{"formula": "FeCd₄OSe₄", "sg": "I4̄", "xc": "DFT (PBEsol)", "elastic constant C13 [GPa]": 55.83, "elastic constant C33 [GPa]": 74.93, "elastic constant C44 [GPa]": 22.41, "largest spin moment on one atom [μB]": 3.198, "Poisson's ratio (Hill average)": 0.384, "longitudinal speed of sound in a polycrystal [km/s]": 3.752}
{"formula": "Mo-Rh-Cu compound MoRh₂Cu", "sg": "I4/mmm", "xc": "DFT (PBEsol)", "elastic constant C13 [GPa]": 223.0, "elastic constant C33 [GPa]": 391.8, "elastic constant C44 [GPa]": 133.2, "Poisson's ratio (Hill average)": 0.321, "longitudinal speed of sound in a polycrystal [km/s]": 6.070, "transverse speed of sound in a polycrystal [km/s]": 3.114}
{"formula": "calcium rhodium nitride (CaRhN)", "sg": "P4/mmm", "xc": "DFT (PBEsol)", "elastic constant C13 [GPa]": 54.76, "elastic constant C33 [GPa]": 662.1, "elastic constant C44 [GPa]": 36.15, "Poisson's ratio (Hill average)": 0.303}
{"formula": "Y2Co2In", "sg": "P4/mbm", "xc": "DFT (PBEsol)", "elastic constant C13 [GPa]": 74.41, "elastic constant C33 [GPa]": 117.3, "elastic constant C44 [GPa]": 55.91, "Poisson's ratio (Hill average)": 0.306, "longitudinal speed of sound in a polycrystal [km/s]": 4.525, "transverse speed of sound in a polycrystal [km/s]": 2.392}
{"formula": "Sr-Ag-In compound SrAgIn₂", "sg": "R3̄m", "xc": "optPBE-vdW", "elastic constant C13 [GPa]": 24.09, "elastic constant C33 [GPa]": 40.36, "elastic constant C44 [GPa]": 19.47, "Poisson's ratio (Hill average)": 0.301, "longitudinal speed of sound in a polycrystal [km/s]": 3.090, "transverse speed of sound in a polycrystal [km/s]": 1.649}
{"formula": "Fe₆SiGe₂", "sg": "P6̄2m", "xc": "DFT (PBEsol)", "elastic constant C13 [GPa]": 172.4, "elastic constant C33 [GPa]": 192.8, "elastic constant C44 [GPa]": 98.12, "largest spin moment on one atom [μB]": 2.284, "Poisson's ratio (Hill average)": 0.347, "longitudinal speed of sound in a polycrystal [km/s]": 5.947}
{"formula": "Sc2BiS", "sg": "R-3m", "xc": "DFT (PBEsol)", "elastic constant C13 [GPa]": 72.55, "elastic constant C33 [GPa]": 128.2, "elastic constant C44 [GPa]": 62.41, "Poisson's ratio (Hill average)": 0.298, "longitudinal speed of sound in a polycrystal [km/s]": 4.567, "transverse speed of sound in a polycrystal [km/s]": 2.450}
{"formula": "magnesium actinium oxide (MgAc₂O₄)", "sg": "I4/mmm", "xc": "DFT (PBEsol)", "elastic constant C13 [GPa]": 95.89, "elastic constant C33 [GPa]": 251.6, "elastic constant C44 [GPa]": 77.06, "Poisson's ratio (Hill average)": 0.263, "longitudinal speed of sound in a polycrystal [km/s]": 5.258, "transverse speed of sound in a polycrystal [km/s]": 2.980}